Simulation summary

Crystal; Space group; System; Functional; Result; expt.
Pu₃Si; Pm3̄m, No. 221; -; r²SCAN; "D_calc 13.27 g/cm3; E_compound − E_competing phases -90 meV/atom; cohesive energy of the solid 4.08 eV per atom; total DOS at the Fermi energy 1.74 per eV per atom"; -
La₃Ag₃As₄; R3̄m, No. 166; -; r2SCAN+rVV10; "D_calc 7.13 g/cm3; E_compound − E_competing phases 37 meV/atom; cohesive energy of the solid 4.53 eV per atom"; -
Nd₅Tl₃; I4/mcm, No. 140; -; PBE; "D_calc 8.82 g/cm3; E_compound − E_competing phases -3 meV/atom; total DOS at the Fermi energy 1.11 per eV per atom"; -
SrAuSb; P6₃/mmc, No. 194; -; r²SCAN; "D_calc 7.96 g/cm3; cohesive energy of the solid 3.61 eV per atom; total DOS at the Fermi energy 0.028 per eV per atom"; -
Sr₂AgFeO₆; I4/m, No. 87; -; r2SCAN+U; "D_calc 5.92 g/cm3; total DOS at the Fermi energy 0.204 per eV per atom"; -
Sc₃Ni₂Si₂; C2/m, No. 12; -; PBE; "D_calc 4.43 g/cm3; E_compound − E_competing phases 79 meV/atom; cohesive energy of the solid 5.15 eV per atom; total DOS at the Fermi energy 0.56 per eV per atom"; -
Zr₃O₅(SeO₄); P3̄, No. 147; -; r2SCAN+rVV10; "D_calc 4.45 g/cm3; E_compound − E_competing phases 48 meV/atom; cohesive energy of the solid 6.34 eV per atom"; -
barium thiosilicate; Ama2, No. 40; -; r2SCAN+rVV10; "D_calc 3.65 g/cm3; E_compound − E_competing phases 71 meV/atom; cohesive energy of the solid 4.93 eV per atom"; Ba2SiS4 (orthorhombic, Pnma): density = 3.936 g/cm³ (single crystal, X-ray density)
CsYMgTe₂S; Cmcm, No. 63; -; r2SCAN+rVV10; "D_calc 4.44 g/cm3; E_compound − E_competing phases 40 meV/atom; cohesive energy of the solid 4.15 eV per atom"; -
Cs2MoCl6; I4/mmm; -; r2SCAN+U+rVV10; "D_calc 3.59 g/cm3; E_compound − E_competing phases -62 meV/atom"; -
Mg2HgTl; P63/mmc; -; r²SCAN; "D_calc 8.13 g/cm3; E_compound − E_competing phases 62 meV/atom; cohesive energy of the solid 1.60 eV per atom; total DOS at the Fermi energy 0.34 per eV per atom"; -
GdCoC; P42/mmc; -; r²SCAN; "D_calc 8.06 g/cm3; E_compound − E_competing phases -11 meV/atom; cohesive energy of the solid 5.74 eV per atom; total DOS at the Fermi energy 0.49 per eV per atom"; -
Rb₃MgH₅; I4/mcm, No. 140; -; r2SCAN+rVV10; "D_calc 2.56 g/cm3; E_compound − E_competing phases 20 meV/atom; cohesive energy of the solid 2.09 eV per atom"; -
CaSe₂; Pa3̄, No. 205; -; PBE; "D_calc 3.80 g/cm3; E_compound − E_competing phases 91 meV/atom; cohesive energy of the solid 3.65 eV per atom"; -
CsMnPdF₆; P4₁, No. 76; -; r2SCAN+rVV10; "D_calc 4.64 g/cm3; E_compound − E_competing phases 46 meV/atom; cohesive energy of the solid 4.04 eV per atom"; -
LaRhTe; F-43m; -; PBE; "D_calc 7.94 g/cm3; cohesive energy of the solid 5.25 eV per atom"; -
CoFe₂TiO₆; R3, No. 146; -; r2SCAN+U; "D_calc 5.09 g/cm3; E_compound − E_competing phases 37 meV/atom"; -
ZrAsTe; P4/nmm, No. 129; -; r2SCAN+rVV10; "D_calc 7.30 g/cm3; E_compound − E_competing phases 52 meV/atom; cohesive energy of the solid 4.83 eV per atom; total DOS at the Fermi energy 0.33 per eV per atom"; -
Sr₅CdSn₃; P6₃/mcm, No. 193; -; r²SCAN; "D_calc 4.77 g/cm3; E_compound − E_competing phases 100 meV/atom; cohesive energy of the solid 2.82 eV per atom; total DOS at the Fermi energy 0.85 per eV per atom"; -
Li₅Ga₂; R3̄m, No. 166; -; r²SCAN; "D_calc 2.64 g/cm3; E_compound − E_competing phases 2 meV/atom; cohesive energy of the solid 2.21 eV per atom; total DOS at the Fermi energy 0.31 per eV per atom"; -
MnCuAsS; Cmcm, No. 63; -; r²SCAN; "D_calc 4.81 g/cm3; E_compound − E_competing phases 204 meV/atom; cohesive energy of the solid 3.59 eV per atom"; -
KScBr4; C2/c; -; r²SCAN; "D_calc 3.12 g/cm3; E_compound − E_competing phases 24 meV/atom; cohesive energy of the solid 3.67 eV per atom"; -
Ca₂MnO₃; Immm, No. 71; -; r2SCAN+U; "D_calc 3.96 g/cm3; E_compound − E_competing phases 21 meV/atom"; -
Cs₂Hg₆Te₇; P4₂nm, No. 102; -; r2SCAN+rVV10; "D_calc 6.94 g/cm3; E_compound − E_competing phases 39 meV/atom; cohesive energy of the solid 1.97 eV per atom"; -
Li4Co5O10; C2/m; -; r2SCAN+U; "D_calc 4.99 g/cm3; E_compound − E_competing phases 21 meV/atom"; -
Na2LaBiO4; C2; -; r2SCAN+rVV10; "D_calc 6.26 g/cm3; E_compound − E_competing phases 24 meV/atom; cohesive energy of the solid 4.78 eV per atom"; -
Gd₃C₂Cl₃; P2₁/m, No. 11; -; PBE; "D_calc 5.53 g/cm3; E_compound − E_competing phases 12 meV/atom; cohesive energy of the solid 5.30 eV per atom; total DOS at the Fermi energy 0.34 per eV per atom"; -
NbSeBr₂; C2/m, No. 12; -; r2SCAN+rVV10; "D_calc 4.95 g/cm3; E_compound − E_competing phases 36 meV/atom; cohesive energy of the solid 4.12 eV per atom"; -
CsNaSe3; Cmc21; no spin; r2SCAN+rVV10; "D_calc 4.20 g/cm3; cohesive energy of the solid 2.89 eV per atom"; -
KNbV₂O₈; P3̄m1, No. 164; -; r2SCAN+rVV10; "D_calc 3.17 g/cm3; E_compound − E_competing phases 9 meV/atom; cohesive energy of the solid 6.03 eV per atom"; -
SrZrN2; R-3m; -; r²SCAN; "D_calc 5.89 g/cm3; cohesive energy of the solid 5.83 eV per atom"; -
NiCoSe2; P-3m1; -; r²SCAN; "D_calc 6.89 g/cm3; E_compound − E_competing phases 65 meV/atom; cohesive energy of the solid 3.87 eV per atom"; -